Computed values

Ti3CN [R3m, #160]
functional: PW91
mean density of states in a window of roughly ±0.2 eV centred on EF: 0.729 states/eV per atom
largest local magnetic moment (spin contribution): 0.001 μB

Pt2Ga3 [P-3m1], -0.75% biaxial strain in the (0001) plane
functional: PBE+SOC
mean density of states in a window of roughly ±0.2 eV centred on EF: 0.215 states/eV per atom

CuZnSTe [R3m, #160]
functional: WC
mean density of states in a window of roughly ±0.2 eV centred on EF: 0.595 states/eV per atom
average electron speed at the Fermi level: 4.237 10⁵ m/s

Ta2RuCu [I4/mmm, #139]
functional: DFT (PBE)
mean density of states in a window of roughly ±0.2 eV centred on EF: 0.705 states/eV per atom
average electron speed at the Fermi level: 4.764 10⁵ m/s